Simulation summary

When the gas-phase reaction Al(C2H5)2Cp → Al(C2H5)2 + Cp is calculated with optB88-vdW//PBE0-D3(BJ) (remark: not checked against measurements), the reaction enthalpy at 298 K is 310.5 kJ/mol.
When the gas-phase reaction Bi(NMe2)3 → BiH(NMe2)2 + MeN=CH2 is calculated with ωB97M-V//PBE0-D3(BJ) (remark: not checked against measurements), the reaction enthalpy at 298 K is 95.8 kJ/mol, the Gibbs energy of reaction at 298 K and 1 bar is 43 kJ/mol, the Gibbs energy of reaction at 500 K and 1 bar is 6 kJ/mol and the Gibbs energy of reaction at 700 K and 1 bar is -31 kJ/mol.